DFT results

AlAgLi2 in F-43m, No. 216 by LDA → density of states within about 0.2 eV of the Fermi level 0.313 states/eV per atom, mean Fermi velocity 10.08 10⁵ m/s
Ag2NbTa in P4/mmm, No. 123 by r²SCAN (remark: doubtful) → density of states within about 0.2 eV of the Fermi level 0.887 states/eV per atom
rock salt zirconium carbide, sheared by +1.12% between the [110] and [001] axes by LDA → density of states within about 0.2 eV of the Fermi level 0.151 states/eV per atom, mean Fermi velocity 5.502 10⁵ m/s, energy relative to the unstrained cell 0.807 meV/atom, shear stress 1.798 GPa
germanium, -1.5% equibiaxial strain in (001) by GGA-PBE → density of states within about 0.2 eV of the Fermi level 0.024 states/eV per atom, energy relative to the unstrained cell 3.979 meV/atom, mean in-plane stress, positive in tension -1.829 GPa